Task: estimate the r²SCAN result for HfTi₂Pd (space group P4mm).
Answer: plasma frequency ωp 4.06 eV, rms band velocity at the Fermi level 3.49 ×10⁵ m/s, λ × ρ0 10.9 ×10⁻¹⁶ Ω m², minimum unscreened plasma frequency 2.80 eV, maximum plasma frequency 4.56 eV and ρλ product along the best axis 8.71 ×10⁻¹⁶ Ω m²

Q: What does r²SCAN give for Mg3Zn2Ga (space group P4/mmm)?
A: The plasma frequency ωp is 8.66 eV, the rms band velocity at the Fermi level is 13.0 ×10⁵ m/s, the λ × ρ0 is 8.90 ×10⁻¹⁶ Ω m², the minimum unscreened plasma frequency is 8.59 eV, the maximum plasma frequency is 8.69 eV and the ρλ product along the best axis is 8.86 ×10⁻¹⁶ Ω m².

Q: What does r²SCAN give for NaPd₅As₂ (space group Immm)?
A: The plasma frequency ωp is 3.57 eV, the rms band velocity at the Fermi level is 4.39 ×10⁵ m/s, the λ × ρ0 is 18.9 ×10⁻¹⁶ Ω m², the minimum unscreened plasma frequency is 2.85 eV, the maximum plasma frequency is 4.29 eV and the ρλ product along the best axis is 13.7 ×10⁻¹⁶ Ω m².

Task: estimate the r²SCAN result for Ca₄Pd₂Al₃ (space group C2/m).
Answer: plasma frequency ωp 3.62 eV, rms band velocity at the Fermi level 4.83 ×10⁵ m/s, λ × ρ0 20.3 ×10⁻¹⁶ Ω m², minimum unscreened plasma frequency 2.93 eV, maximum plasma frequency 4.31 eV and ρλ product along the best axis 15.5 ×10⁻¹⁶ Ω m²

Q: What does r²SCAN give for EuMoON₂ (space group P1)?
A: The plasma frequency ωp is 1.40 eV, the rms band velocity at the Fermi level is 1.12 ×10⁵ m/s, the λ × ρ0 is 55.1 ×10⁻¹⁶ Ω m², the minimum unscreened plasma frequency is 0.63 eV, the maximum plasma frequency is 2.25 eV and the ρλ product along the best axis is 33.4 ×10⁻¹⁶ Ω m².

Q: What does r²SCAN give for Y2AgO2 (space group I4/mmm)?
A: The plasma frequency ωp is 3.98 eV, the rms band velocity at the Fermi level is 7.98 ×10⁵ m/s, the λ × ρ0 is 25.1 ×10⁻¹⁶ Ω m², the minimum unscreened plasma frequency is 0.66 eV, the maximum plasma frequency is 4.85 eV and the ρλ product along the best axis is 16.9 ×10⁻¹⁶ Ω m².

Task: estimate the r²SCAN result for Hf6CrBi2 (space group P-62m).
Answer: plasma frequency ωp 2.60 eV, rms band velocity at the Fermi level 3.21 ×10⁵ m/s, λ × ρ0 24.6 ×10⁻¹⁶ Ω m², minimum unscreened plasma frequency 1.61 eV, maximum plasma frequency 3.89 eV and ρλ product along the best axis 11.0 ×10⁻¹⁶ Ω m²

Q: What does r²SCAN give for Pt₂NiSn (space group I4/mmm)?
A: The plasma frequency ωp is 3.62 eV, the rms band velocity at the Fermi level is 4.36 ×10⁵ m/s, the λ × ρ0 is 19.0 ×10⁻¹⁶ Ω m², the minimum unscreened plasma frequency is 3.07 eV, the maximum plasma frequency is 4.51 eV and the ρλ product along the best axis is 13.4 ×10⁻¹⁶ Ω m².

Task: estimate the r²SCAN result for Y₂MnIr₄Si₃ (space group P4̄m2).
Answer: plasma frequency ωp 2.06 eV, rms band velocity at the Fermi level 2.48 ×10⁵ m/s, λ × ρ0 35.2 ×10⁻¹⁶ Ω m², minimum unscreened plasma frequency 1.81 eV, maximum plasma frequency 2.18 eV and ρλ product along the best axis 33.1 ×10⁻¹⁶ Ω m²

Task: estimate the r²SCAN result for Sc₄Ni₃Cu (space group P4/mmm).
Answer: plasma frequency ωp 5.35 eV, rms band velocity at the Fermi level 5.35 ×10⁵ m/s, λ × ρ0 9.51 ×10⁻¹⁶ Ω m², minimum unscreened plasma frequency 3.77 eV, maximum plasma frequency 5.98 eV and ρλ product along the best axis 7.80 ×10⁻¹⁶ Ω m²

Task: estimate the r²SCAN result for SrZn₂AlSn (space group I4mm).
Answer: plasma frequency ωp 4.57 eV, rms band velocity at the Fermi level 8.73 ×10⁵ m/s, λ × ρ0 21.7 ×10⁻¹⁶ Ω m², minimum unscreened plasma frequency 3.41 eV, maximum plasma frequency 5.05 eV and ρλ product along the best axis 18.6 ×10⁻¹⁶ Ω m²

Task: estimate the r²SCAN result for PdAl₇ (space group Cmcm).
Answer: plasma frequency ωp 7.01 eV, rms band velocity at the Fermi level 9.37 ×10⁵ m/s, λ × ρ0 10.2 ×10⁻¹⁶ Ω m², minimum unscreened plasma frequency 6.84 eV, maximum plasma frequency 7.25 eV and ρλ product along the best axis 9.71 ×10⁻¹⁶ Ω m²

Q: What does r²SCAN give for BaSrGa₂Si₂ (space group P6₃/mmc)?
A: The plasma frequency ωp is 3.58 eV, the rms band velocity at the Fermi level is 5.79 ×10⁵ m/s, the λ × ρ0 is 22.6 ×10⁻¹⁶ Ω m², the minimum unscreened plasma frequency is 2.38 eV, the maximum plasma frequency is 4.05 eV and the ρλ product along the best axis is 17.8 ×10⁻¹⁶ Ω m².

Q: What does r²SCAN give for Hf₃Zr₃CoGa₂ (space group P6̄2m)?
A: The plasma frequency ωp is 3.71 eV, the rms band velocity at the Fermi level is 3.12 ×10⁵ m/s, the λ × ρ0 is 12.6 ×10⁻¹⁶ Ω m², the minimum unscreened plasma frequency is 2.31 eV, the maximum plasma frequency is 5.52 eV and the ρλ product along the best axis is 6.59 ×10⁻¹⁶ Ω m².

Task: estimate the r²SCAN result for Au13Si2 (space group P-1).
Answer: plasma frequency ωp 4.75 eV, rms band velocity at the Fermi level 6.83 ×10⁵ m/s, λ × ρ0 16.1 ×10⁻¹⁶ Ω m², minimum unscreened plasma frequency 4.52 eV, maximum plasma frequency 5.00 eV and ρλ product along the best axis 14.5 ×10⁻¹⁶ Ω m²

Q: What does r²SCAN give for La₂Pt₃GaSn₄ (space group P4̄m2)?
A: The plasma frequency ωp is 4.11 eV, the rms band velocity at the Fermi level is 6.19 ×10⁵ m/s, the λ × ρ0 is 19.3 ×10⁻¹⁶ Ω m², the minimum unscreened plasma frequency is 2.42 eV, the maximum plasma frequency is 4.73 eV and the ρλ product along the best axis is 15.0 ×10⁻¹⁶ Ω m².

Q: What does r2SCAN+rVV10 give for Ni2AsTe2 (space group P63/mmc)?
A: The plasma frequency ωp is 4.28 eV, the rms band velocity at the Fermi level is 4.94 ×10⁵ m/s, the λ × ρ0 is 13.9 ×10⁻¹⁶ Ω m², the minimum unscreened plasma frequency is 2.44 eV, the maximum plasma frequency is 4.95 eV and the ρλ product along the best axis is 10.5 ×10⁻¹⁶ Ω m².

Task: estimate the r²SCAN result for YReB₄ (space group Pbam).
Answer: plasma frequency ωp 2.40 eV, rms band velocity at the Fermi level 2.97 ×10⁵ m/s, λ × ρ0 27.9 ×10⁻¹⁶ Ω m², minimum unscreened plasma frequency 1.80 eV, maximum plasma frequency 2.80 eV and ρλ product along the best axis 21.0 ×10⁻¹⁶ Ω m²

Task: estimate the r²SCAN result for FeNiGa (space group P3m1).
Answer: plasma frequency ωp 5.87 eV, rms band velocity at the Fermi level 5.43 ×10⁵ m/s, λ × ρ0 11.1 ×10⁻¹⁶ Ω m², minimum unscreened plasma frequency 5.87 eV, maximum plasma frequency 5.88 eV and ρλ product along the best axis 10.1 ×10⁻¹⁶ Ω m²

Q: What does r2SCAN+rVV10 give for Ag₂AuGeTe₄ (space group I4̄2m)?
A: The plasma frequency ωp is 2.86 eV, the rms band velocity at the Fermi level is 4.48 ×10⁵ m/s, the λ × ρ0 is 29.0 ×10⁻¹⁶ Ω m², the minimum unscreened plasma frequency is 2.76 eV, the maximum plasma frequency is 2.90 eV and the ρλ product along the best axis is 27.5 ×10⁻¹⁶ Ω m².

Q: What does r²SCAN give for Ti2AlN (space group R3m)?
A: The plasma frequency ωp is 3.89 eV, the rms band velocity at the Fermi level is 4.19 ×10⁵ m/s, the λ × ρ0 is 14.2 ×10⁻¹⁶ Ω m², the minimum unscreened plasma frequency is 2.92 eV, the maximum plasma frequency is 4.29 eV and the ρλ product along the best axis is 12.6 ×10⁻¹⁶ Ω m².

Q: What does r²SCAN give for Fr3KCd2F9 (space group P-3m1)?
A: The plasma frequency ωp is 0.57 eV, the rms band velocity at the Fermi level is 0.92 ×10⁵ m/s, the λ × ρ0 is 155 ×10⁻¹⁶ Ω m², the minimum unscreened plasma frequency is 0.40 eV, the maximum plasma frequency is 0.64 eV and the ρλ product along the best axis is 132 ×10⁻¹⁶ Ω m².

Task: estimate the r2SCAN+rVV10 result for Sb (space group Pmma).
Answer: plasma frequency ωp 6.49 eV, rms band velocity at the Fermi level 12.0 ×10⁵ m/s, λ × ρ0 15.5 ×10⁻¹⁶ Ω m², minimum unscreened plasma frequency 3.58 eV, maximum plasma frequency 9.70 eV and ρλ product along the best axis 7.84 ×10⁻¹⁶ Ω m²

Q: What does r2SCAN+U give for NaNp₂F₈ (space group C2/m)?
A: The plasma frequency ωp is 0.38 eV, the rms band velocity at the Fermi level is 0.27 ×10⁵ m/s, the λ × ρ0 is 99.9 ×10⁻¹⁶ Ω m², the minimum unscreened plasma frequency is 0.16 eV, the maximum plasma frequency is 0.49 eV and the ρλ product along the best axis is 61.8 ×10⁻¹⁶ Ω m².

Q: What does r²SCAN give for Ca₂Pd₇P₄ (space group Pmn2₁)?
A: The plasma frequency ωp is 2.19 eV, the rms band velocity at the Fermi level is 2.52 ×10⁵ m/s, the λ × ρ0 is 27.9 ×10⁻¹⁶ Ω m², the minimum unscreened plasma frequency is 1.89 eV, the maximum plasma frequency is 2.56 eV and the ρλ product along the best axis is 20.9 ×10⁻¹⁶ Ω m².

Q: What does r²SCAN give for CaPtIn3 (space group I4mm)?
A: The plasma frequency ωp is 5.88 eV, the rms band velocity at the Fermi level is 8.42 ×10⁵ m/s, the λ × ρ0 is 12.4 ×10⁻¹⁶ Ω m², the minimum unscreened plasma frequency is 5.72 eV, the maximum plasma frequency is 6.19 eV and the ρλ product along the best axis is 11.7 ×10⁻¹⁶ Ω m².

Task: estimate the r2SCAN+rVV10 result for TeSeBr (space group Cmcm).
Answer: plasma frequency ωp 4.12 eV, rms band velocity at the Fermi level 8.93 ×10⁵ m/s, λ × ρ0 28.2 ×10⁻¹⁶ Ω m², minimum unscreened plasma frequency 0.61 eV, maximum plasma frequency 6.79 eV and ρλ product along the best axis 10.5 ×10⁻¹⁶ Ω m²

Task: estimate the r²SCAN result for LaRuRhB₂ (space group F222).
Answer: plasma frequency ωp 3.17 eV, rms band velocity at the Fermi level 4.90 ×10⁵ m/s, λ × ρ0 24.7 ×10⁻¹⁶ Ω m², minimum unscreened plasma frequency 2.68 eV, maximum plasma frequency 3.71 eV and ρλ product along the best axis 18.0 ×10⁻¹⁶ Ω m²

Q: What does r²SCAN give for La₂ON (space group R3̄m)?
A: The plasma frequency ωp is 5.08 eV, the rms band velocity at the Fermi level is 7.75 ×10⁵ m/s, the λ × ρ0 is 15.2 ×10⁻¹⁶ Ω m², the minimum unscreened plasma frequency is 5.00 eV, the maximum plasma frequency is 5.25 eV and the ρλ product along the best axis is 14.0 ×10⁻¹⁶ Ω m².

Q: What does r2SCAN+rVV10 give for KCe₂S₆ (space group Immm)?
A: The plasma frequency ωp is 0.65 eV, the rms band velocity at the Fermi level is 0.90 ×10⁵ m/s, the λ × ρ0 is 108 ×10⁻¹⁶ Ω m², the minimum unscreened plasma frequency is 0.06 eV, the maximum plasma frequency is 1.13 eV and the ρλ product along the best axis is 36.3 ×10⁻¹⁶ Ω m².

Q: What does r²SCAN give for NiPt (space group P-1)?
A: The plasma frequency ωp is 4.59 eV, the rms band velocity at the Fermi level is 3.46 ×10⁵ m/s, the λ × ρ0 is 10.5 ×10⁻¹⁶ Ω m², the minimum unscreened plasma frequency is 4.11 eV, the maximum plasma frequency is 5.04 eV and the ρλ product along the best axis is 8.55 ×10⁻¹⁶ Ω m².

Task: estimate the r²SCAN result for AcNiSn₂ (space group Cmcm).
Answer: plasma frequency ωp 3.90 eV, rms band velocity at the Fermi level 5.70 ×10⁵ m/s, λ × ρ0 19.9 ×10⁻¹⁶ Ω m², minimum unscreened plasma frequency 3.14 eV, maximum plasma frequency 4.27 eV and ρλ product along the best axis 17.0 ×10⁻¹⁶ Ω m²